CsCuAs (space group C2/m), neutral Cu-on-As antisite, 36-atom cell, from the pure elements | DFT-LDA (remark: doubtful: it includes the strain energy of another functional's geometry) | defect formation energy: 2.00 eV
YCo2Si2 (space group I4/mmm), (100) surface, 9.6 Å film | HISS (remark: doubtful: it includes the strain energy of another functional's geometry) | surface energy: 2.66 J/m2
Ga₅AlN₆ (space group C222), neutral Ga-site vacancy (site 2 of 3), 24-atom cell | DFT-LDA | calculated widest gap near the Fermi level: 1.906 eV | calculated gap between filled and empty levels: 0.000 eV
Pt₂NiCuAl₆(11-20) slab (space group P3m1), 6.2 Å film | DFT (r2SCAN) | density of states within about 0.2 eV of the Fermi level: 0.377 states/eV per atom
Pt₂Pd₅(001) slab (space group C2/m), 18.2 Å film | EAM (force field) | surface energy: 1.79 J/m2
Cd2ZnHg5S6Se2 (space group P1) | DFT (PBEsol) | calculated band gap: 0.00 eV
Cs₂ThI₄Br₂ (space group I4/mmm) | DFT (r2SCAN) (remark: doubtful: the cell and its end members may not have kept one structure) | energy of mixing from Cs2ThI6 and Cs2ThBr6 in the Fm-3m structure: 1.869 meV/atom
Cs₂PoCl₂Br₄(101) slab (space group I4/mmm), 12.5 Å film | hybrid DFT (HSE06) | mean distance to the nearest neighbour: 2.918 Å | distance between the film's outermost nuclei: 9.720 Å | shortest distance between two atoms: 2.595 Å